Simulation summary

* K3LiI4 (space group Pm-3m, no. 221): PET-OMAD-S (machine-learned potential) (remark: doubtful: the cell and its end members may not have kept one structure) E_mix (ref. KI and LiI, both Fm-3m) 63.26 meV atom⁻¹